According to WC, the tetragonal zinc fluoride(110) surface (13.3 Å film) has a surface energy of 0.54 J/m².
According to DFT (PBE), the PdNi(11-20) surface [R-3m, #166] (5.3 Å film) has a net moment of 0.57 μB per atom.
According to DFT (PBEsol), a (111)-cut slab of iron (about 7 Å thick, with Ru for the outermost Fe) has a density of states within about 0.2 eV of the Fermi level of 1.399 states/eV per atom, a spin polarisation near the Fermi level of 22.90 % and a largest spin moment on one atom of 2.418 μB.
Experimentally, AlN (wurtzite, P63mc) has an electron affinity of 1.9 eV (298 K). At the rSCAN level, the aluminum nitride(10-10) surface (16.2 Å film) shows an electron affinity of 2.67 eV.